DFT results

Task: estimate the PET-MAD-S 1.6 (machine-learned potential) result for monoclinic KRbY2Cd2As4 (Cm).
Answer: formation enthalpy -0.89 eV atom⁻¹

Q: What does PBE give for monoclinic Al3Ga3As4P2 (Cm) (remark: doubtful: it includes the strain energy of another functional's geometry)?
A: The formation enthalpy is -0.44 eV atom⁻¹.

Q: What does PW91 give for Ta2NbC3 (Immm) (remark: doubtful: it includes the strain energy of another functional's geometry)?
A: The formation enthalpy is -0.66 eV atom⁻¹.

Q: What does LDA give for Cu4SeSO10 (Cm) (remark: doubtful: it includes the strain energy of another functional's geometry)?
A: The formation enthalpy is -0.78 eV atom⁻¹.

Task: estimate the PET-OMAD-S+D3(BJ) (machine-learned potential) result for trigonal In6P3Sb2As (P31m).
Answer: formation enthalpy -0.06 eV atom⁻¹

Task: estimate the r2SCAN result for cubic Ga3BP4 (P-43m) (remark: doubtful: it includes the strain energy of another functional's geometry).
Answer: formation enthalpy -0.37 eV atom⁻¹

Task: estimate the PET-OMAD-S (machine-learned potential) result for monoclinic CuIn2 (C2/m).
Answer: formation enthalpy 0.11 eV atom⁻¹

Q: What does optB88-vdW give for monoclinic WMoSe2Te2 (Pm) (remark: doubtful: it includes the strain energy of another functional's geometry)?
A: The formation enthalpy is -0.34 eV atom⁻¹.